Simulation summary

Crystal; Space group; Case; Functional; Remark; Result
gas-phase adduct of Hf(CH3O)4 with CH3CH2OH preceding protonolysis to Hf(CH3CH2O)(CH3O)3 and CH3OH; -; multiplicity: singlet; ωB97X-D3(BJ); -; "d(Hf–O) for the bond broken by the reaction 2.01 Å; Mayer bond order of the Hf–O bond broken in the reaction 0.84; d(H–O) for the bond broken by the reaction 0.97 Å; Mayer bond order of the H–O bond broken in the reaction 0.91; Hf–O separation for the bond created by the reaction 2.37 Å; Mayer bond order of the Hf–O bond formed in the reaction 0.30"
one Nb atom on free-standing graphene bearing a double vacancy with 4 rim substitutions alternating between N and O; -; -; rev-vdW-DF2 on r2SCAN+rVV10 geometries; "not checked against measurements; a trap on the path costs more to leave; leaving the opening costs more"; ΔE‡ for passage through the sheet, relative to the landing site 0.53 eV
TaC; No. 225; S interstitial, ground-state configuration, S substitutes on the C sublattice and kicks the C atom out, 1 C + 6 Ta nearest neighbours, C atoms displaced from ideal positions; DFT-r2SCAN; -; "Bader charge on S -1.21 e; V_Bader(S) 15.3 Å^3"
melt-quenched amorphous InGaZnO4 (quench rate 3 K/ps); -; O atom (neighbours Ga at 1.85 Å (which has 4 O), In at 2.12 Å (6 O), Zn at 2.13 Å (4 O), In at 2.52 Å (6 O)), quenched, defect-free, sample ID 8, 1 eV broadening applied, energy calibrant: measured ZnO peak; r2SCAN with half a core hole; "not checked against measurements; a learned potential made the glass"; "O K-edge XANES peak height (absolute cross section, peak 1 of 2) 0.92 Mb; O K-edge XAS peak cross-section (peak 2 of 2) 1.29 Mb"
amorphous Si2N2O terminated with 1.7 NH2, 3.4 OH and 3.4 NH groups per nm²; -; etch step (*N)(*O)2Si(NH2) + HF(g) → (*N)(*O)2SiF + NH3(g) (HF replacing NH2, with a neighbouring group of the surface as the proton's relay), Si site with initial bond lengths Si-O 1.63, 1.64 Å and Si-N 1.71, 1.72 Å, breaking the 1.71 Å bond, 1.18 nm² cell; HSE06-D3(BJ)//r2SCAN+rVV10; "one patch of a glass that a learned potential made; one site of one small amorphous model; the surface is metastable, as it has a lower form"; "calculated band gap of the thin slab before the reaction step, including surface states 5.19 eV; vacuum-referenced highest occupied eigenvalue of the slab prior to the step -6.25 eV; E_LUMO (slab, before reaction, vs. vacuum) -1.06 eV"
Al-P bond breaking by acid hydrolysis (H3O⁺, aqueous) in the AlCl2(H2O)-PH2 cluster model of AlP; -; microsolvated by 3 additional H2O, c(etchant) = 1 mol/L, bond hydrolysis; DLPNO-CCSD(T)/CBS//B3LYP-D4 plus ωB97M-V/SMD solvation; "this method missed its lab check; the change with temperature is unreliable; the metal has fewer neighbors than in many solids, so may react far more easily than its film; the metal may hold too few waters; ωB97M-V's barriers on metals are below measured ones"; "base-10 logarithm of the per-bond Eyring rate in s⁻¹ at 80 °C and an etchant concentration of 1 mol L⁻¹ 4.2; base-10 logarithm of the per-bond Eyring rate in s⁻¹ at 160 °C and an etchant concentration of 1 mol L⁻¹ 3.8"
the gas-phase oxidative addition Ir(CH2CHCH2)(CO)3 + HI → IrH(CH2CHCH2)I(CO)3; -; -; ωB97M-V//ωB97X-D3(BJ); "this method missed its lab check on activation energies; part of the path wasn't followed, so the barrier may be higher"; enthalpic barrier at 298 K from infinitely separated reactants along the singlet reaction path 46.2 kJ/mol
amorphous gallium-zinc oxide (2:1 Ga:Zn); -; O atom (bonded to 3 Ga at 1.84 to 2.10 Å), quenched sample no. 8, free of defects; LAK on r2SCAN geometries; "such values missed their lab check; a learned potential made the glass"; ¹⁷O quadrupole coupling C_Q (eQV_zz/h) 4.61 MHz
amorphous indium-zinc oxide (1:2 In:Zn); -; In atom (bonded to 5 O at 2.05 to 2.23 Å), quenched sample no. 4, free of defects; r2SCAN with semicore states; "such values missed their lab check, which had only other elements; a learned potential made the glass; the sign means little, as η is near 1"; QCC C_Q for In-115 249 MHz
amorphous Al2O3 with 7.2 × 10¹⁴ F atoms/cm²; -; etch step *AlF + *O + HF(g) + H2O(g) → *AlF-F + *O-H + H2O(g) (HF splitting its H-F bond over AlF and O, with H2O as the proton's relay), at a site with one Al whose initial F bond is 1.78 Å and whose O bonds are 1.80, 1.88, 1.88 and 1.88 Å, lateral cell area 1.11 nm²; r2SCAN+rVV10; "one patch of a glass that a learned potential made; one site of one small amorphous model; the surface is metastable, as it has a lower form"; "vacuum-referenced highest occupied eigenvalue of the slab prior to the step -8.39 eV; E_LUMO (slab, before reaction, vs. vacuum) -3.91 eV"
hydroxylated hexagonal La2O3(0001) (10.0 OH/nm²); -; C atom (bonded to H and 2 C) of intact adsorbed hexafluoroacetylacetone (enol), adsorption density 0.83 nm⁻²; r2SCAN ΔSCF on r2SCAN+rVV10 geometries; "its lab check passed, but had no case like this; one of several forms of this termination; the surface is metastable, as it has a lower form; a bond of the surface opens; a little less sure, as it converged slowly"; E_B(C 1s) (adsorbate-free surface E_vac = 0, calibrated to one experimental line) 287.82 eV
the product complex of the gas-phase ligand exchange TiF4 + In(CH3)3 → Ti(CH3)F3 + In(CH3)2F; -; singlet; r2SCAN-D4//ωB97X-D3(BJ); not checked against measurements; ΔH(298 K) relative to separated reactants -61.7 kJ/mol
non-crystalline HfOF2; -; reaction Hf(py)* + pyridine(g) → Hf(py)2* (py = pyridine) at a top Hf atom (originally bonded to 6 F), 1.39 nm^2 surface supercell; ωB97M-V//r2SCAN+rVV10; "not checked against measurements; a state may be metastable; one site of one small amorphous model"; ΔE of ligand uptake -1.89 eV
aqueous SiH2(OH)-Ge(SiH3)3 + F⁻ reaction (Si–Ge cleavage, SiGe cluster model); -; 3 additional explicit water molecules, 1 M etchant, associative mechanism; ωB97M-V/SMD//B3LYP-D4; "this method missed its lab check; no saddle was found, so a constrained structure stands in for it"; electronic energy ΔE of the second TS (rupture of the Si–Ge bond) measured from the separated reactants -53.6 kJ/mol
4H-polytype SiC(0001) with every topmost Si atom bearing one OH; -; ordered monolayer of the aminosilane C10H17NSi (O-H* + R-SiMe2(NMe2) → O-SiMe2R* + HNMe2, R = phenyl), coverage 2.04 molecules nm⁻², 1 per surface cell; rev-vdW-DF2; "this kind of calculation missed its lab check; on the hexagonally stacked one of this polytype's two terraces; such changes were mostly too negative; the uncoated slab has two close forms, which differ in work function; the reference surface relaxed to a lower form"; work function shift ΔΦ on coating (vacuum-level step, excluding band bending) -0.36 eV
monoclinic HfO2; No. 14; W incorporated on the Hf sublattice next to an O vacancy, charge +2, spin 1, on the O site with 3 Hf at a mean 2.08 Å, about C1 symmetry, nucleus: W with 6 O at 1.93 to 2.23 Å, part of the defect and with the most spin; DD-PBE0 on HSE06 geometries; "transition-metal guests' couplings missed their lab check; much of the isotropic part may be the PAW potential's error; the PAW potential made test molecules' isotropic parts too large; the orbital term is left out, and may be large; the isotropic part lacks core polarization"; isotropic hyperfine parameter a for ¹⁸³W -71.5 MHz
free-standing slab model of the anatase (I41/amd) TiO2 (101) surface containing 6 cation layers; -; bare 2×1 supercell of 39 Å² with 1 Zr substituting for Ti, dopants at mid-film; r2SCAN+rVV10; not checked against measurements; "effective coordination number averaged over Zr sites 5.9; average bond length around zirconium 2.050 Å; mean QTAIM charge of Zr 2.67 e; mean Δ(bond vector) far from dopants 0.01 Å"
NF3 adsorbed on Ge(100)-(2×1), with one OH and one H on each dimer, and every OH on the same side of the row; -; coverage 0.78 per nm², intact; RPBE-D3//r2SCAN+rVV10; "not checked against measurements; at best metastable, as a reacted form is lower in r2SCAN+rVV10"; E_slab+ads − E_slab − E_ads,free -0.11 eV
amorphous Ga2O3 (a-Ga2O3); -; Ga atom (bonded to 4 O at 1.84 to 1.86 Å) (the lower in coupling of 2 such), quenched sample no. 8, free of defects; LAK on r2SCAN geometries; "such values missed their lab check; a learned potential made the glass"; ⁷¹Ga quadrupole coupling constant (C_Q) -21.9 MHz
the aqueous cleavage of the Si-O bond of Si(OH)3-OAs(OH)2 (a cluster model of arsenic-doped oxide) by two HF; -; 3 further explicit waters, etchant at 1 mol/L, its parts already together, associative path; ωB97M-V/C-PCM//B3LYP-D4; "this method missed its lab check; the change with temperature is unreliable"; per-bond log10 TST rate (rate in s⁻¹) for 1 M preassociated etchant at T = 80 °C 3.3
amorphous Ga-Zn oxide (Ga:Zn = 1:5); -; "O atom (neighbours Zn at 1.98 Å (which has 4 O), Zn at 2.02 Å (4 O), Zn at 2.10 Å (3 O), Zn at 2.16 Å (4 O), Zn at 2.30 Å (4 O); 2.86 Å from the defect) at an O vacancy (charge 0; the missing O was bonded to 4 Zn; nearest metals Zn at 1.5 Å, Zn at 1.5 Å, Zn at 1.9 Å, Zn at 2.4 Å and Zn at 3.4 Å)"; r2SCAN with half a core hole; "such values missed their lab check; a learned potential made the glass"; "O K-edge XANES onset shift (same atom, with defect minus without) -0.78 eV; change in oxygen K-edge X-ray absorption centroid energy from that of the same atom without the defect -0.15 eV"
wurtzite ZnO; P63mc; Pt on Zn's site, charge -1, spin 1/2, about Cs symmetry, nucleus: O with 3 Zn at 1.95 Å and 1 Pt at 2.29 Å, 2.29 Å from the atom with the most spin; PBEsol on HSE06 geometries; -; "isotropic part of the ¹⁷O hyperfine tensor -100 MHz; uniaxial hyperfine constant b of the oxygen-17 nucleus (A∥ = a + 2b) -22.7 MHz; oxygen-17 quadrupole coupling constant (QCC) -2.56 MHz; N↑ − N↓ in the atom's Voronoi cell 0.153 electrons"
the reaction Cu(P(CH3)3)(acac)(g) + 3/2 [AlI3]2(g) + 7/2 H2(g) → CuAl2(s) + Al(acac)I2(g) + P(CH3)3(g) + 7 HI(g); -; acac: acetylacetonate; CCSD(T) with measured sublimation enthalpies and rev-vdW-DF2's formation energy of the solid; -; enthalpy change of the reaction at 298 K 5.45 eV
near-interfacial O_i defect in a heterostructure of HfO2/SiO2 on Si0.75Ge0.25(001) epitaxially strained to Si; -; 6.6 Å into the Si0.75Ge0.25 from interface 4, the lower (001) face of Si0.75Ge0.25 against SiO2, bonded to 2 Si at charge 0, Fermi level at the VBM of Si0.75Ge0.25, against O2 molecules; DFT-r2SCAN; "one site in one model; not converged with the cell's size; not checked against measurements"; ΔE_f, charge state 0 -3.00 eV
α-cristobalite SiO2(101) slab bearing 4.9 single silanols (≡Si-OH) per square nanometer of surface; -; "band of the bend of OH bonded to Si (mixed with the Si-O stretch of OH bonded to Si; the lower in wavenumber of 2 such; one mode per cell) at the reacting site before the step O-HfCl3* + tBuOH → O-HfCl2(OtBu)* + HCl (earlier: HfCl4 binds at O-H and loses Cl as HCl), supercell cross-section 1.6 nm²"; r2SCAN+rVV10; such values missed their lab check in r2SCAN+rVV10; band position (harmonic approximation) 874 cm-1
orthorhombic Sb2Se3; No. 62; Ta incorporated on the Sb sublattice, Wyckoff position 4c, coordinated by 5 Se at an average distance of 2.84 Å; DD-RSH-CAM; -; E_ZPL (hole capture, initial charge +1) 1.00 eV
Nb_4 cluster adsorbed on Mo(110); -; lowest-energy geometry found, no chemical reaction with the support; r2SCAN+rVV10; this method missed its lab check; "energy released per atom when isolated adatoms aggregate into the cluster (positive if exothermic) 0.54 eV; energy cost of splitting off one atom as an isolated adatom 0.90 eV; ΔE per atom relative to bulk metal 0.21 eV; per-atom atomisation energy of the adsorbed cluster into gas-phase atoms, leaving the clean slab 6.55 eV; E_frag (2 + 2 atoms, fragments adsorbed) 1.10 eV"
MgO; No. 225; Na interstitial, charge state +1, free-carrier scattering neglected, defect concentration 1 × 10²⁰ cm⁻³; r2SCAN + T-matrix and Boltzmann transport; "this method missed its lab check on dopants that give free carriers; the defect's scattering is probably a little low"; "mean phonon-defect scattering rate at 2 THz (force-constant perturbation only) 1300 ns⁻¹; mean phonon-defect scattering rate at 3 THz (force-constant perturbation only) 500 ns⁻¹; mean phonon-defect scattering rate at 4 THz (force-constant perturbation only) 310 ns⁻¹; mean phonon-defect scattering rate at 6 THz (force-constant perturbation only) 340 ns⁻¹; mean phonon-defect scattering rate at 8 THz (force-constant perturbation only) 180 ns⁻¹; mean phonon-defect scattering rate at 12 THz (force-constant perturbation only) 300 ns⁻¹"
N on O's site near the interface of amorphous HfO2 on amorphous InGa3Zn2O8; -; 1.9 Å into the amorphous HfO2 from interface 1, at a site bonded to 3 Hf + 1 Zn; DFT-HSE06; "one site in one model; one charge is only metastable; includes a wider rearrangement of the stack; not converged with the cell's size; this method missed its lab check"; "(+3/+2) charge transition level above the VBM of amorphous HfO2 2.81 eV; trap level (+3/+2) below E_C of a-HfO2 2.74 eV"
CH3CH2OH* dissociation to CH3CH2O* + H* on CH2CHCH2/Rh(111) with 3.0 CH2CHCH2 species/nm²; -; cell cross-section 1.01 nm^2; r2SCAN+rVV10//rev-vdW-DF2; "the same calculation in rev-vdW-DF2 missed its lab check on clean surfaces' barriers; the slab's lower magnetic state isn't used; it binds differently on the clean surface"; ΔΔE_TS (covered − clean, each vs. gas phase) 0.01 eV
gaseous Ta(CH3)2(NH2)Cl2; -; -; ωB97X-D3(BJ); -; μ 0.99 D
vacant O site near the amorphous Al2O3/monolayer WSe2 interface; -; a-Al2O3 side, 2.1 Å from interface 1, site with 3 Al nearest neighbors; HSE06+D3(BJ); "one site in one model; a metastable level; this method missed its lab check; includes rebonding"; "vertical charge transition level (0 → +1, at the charge-0 geometry) above the valence band edge of monolayer WSe2 -0.25 eV; Franck-Condon relaxation energy in charge state +1 after the vertical transition from 0 1.51 eV; mass-weighted distortion ΔQ (+1/0) 5.5 amu^½ Å"